Simulation summary

compound  symmetry  case  theory  energy in PBEsol above the mixture of its competing phases [meV per atom]
MoPt2  Immm  compare: mixture  PBEsol against the same mixture  -74
YZr3Si4  Pmma, #51  compare: mixture  PBEsol against the same mixture  31
K4NbSb3O12  R-3m, #166  compare: mixture  PBEsol against the same mixture  24
LuAlO3  R-3, #148  compare: mixture  PBEsol against the same mixture  28
VCo5Pt2  Amm2, #38  compare: mixture  PBEsol against the same mixture  19
Na3Li4Cu2Cl11  P-1, #2  compare: mixture  PBEsol against the same mixture  37
Ba2La3As4  R-3m, #166  compare: mixture  PBEsol against the same mixture  32
PdSn4  Ccce  compare: mixture  PBEsol against the same mixture  -28
SrCa2WO6  R3, #146  compare: mixture  PBEsol against the same mixture  33
NaCaC9  P-3m1  compare: mixture  PBEsol against the same mixture  -13
NiBi3  Pnma, #62  compare: mixture  PBEsol against the same mixture  -31
LiCu3O4  Pm-3n  compare: mixture  PBEsol against the same mixture  9
W3Ni3C  Fd-3m, #227  compare: mixture  PBEsol against the same mixture  61
ThZrO4  C2/c, #15  compare: mixture  PBEsol against the same mixture  52
LiLuGe2O6  P-31c  compare: mixture  PBEsol against the same mixture  48
Ra2SrMoO6  I4/m, #87  compare: mixture  PBEsol against the same mixture  -56